Simulation summary

According to r²SCAN+rVV10 on rescaled r²SCAN geometries, an interstitial P atom in trimolybdenum silicide (space group Pm-3n, No. 223) (additional low-energy P_i geometry, neighbours Si ×1 and Mo ×5, nearest pristine-lattice Si site at 1.42 Å) (remark: not checked against measurements) has an E − E_min, E_min being r2SCAN's most stable P site (1 Si and 3 Mo neighbours, host Si off its ideal sites), without zero-point correction of 0.00 eV.

At the LAK on r²SCAN geometries level, a Ga atom (bonded to 5 O; 2.98 Å from the defect) at an O vacancy (charge 0; the missing O was bonded to 3 Ga; nearest metals Ga at 1.4 Å, Ga at 1.8 Å, Ga at 2.2 Å, Ga at 2.8 Å and Ga at 3.0 Å) in glassy Ga2O3 (remark: such values missed their lab check; a learned potential made the glass) shows a NQCC C_Q for Ga-71 of 14.4 MHz.